Hf4Zr3N (Pm); r2SCAN; theoretical density: 10.33 g/cm3; energy relative to competing phases: 33 meV per atom; E_coh per atom: 6.42 eV/atom; electronic DOS g(E_F): 0.59 per eV per atom
Ag3InHfO5 (C2/m); r2SCAN; theoretical density: 7.75 g/cm3; energy relative to competing phases: 59 meV per atom; E_coh per atom: 4.78 eV/atom
SrHf2CoP4 (P2/m); r2SCAN; theoretical density: 6.62 g/cm3; E_coh per atom: 5.15 eV/atom; electronic DOS g(E_F): 0.23 per eV per atom
kyanite (Al2SiO5); r2SCAN; theoretical density: 3.67 g/cm3; energy relative to competing phases: -6 meV per atom; E_coh per atom: 6.46 eV/atom; vs experimental value: density = 3.6 g/cm³ (kyanite, specific gravity)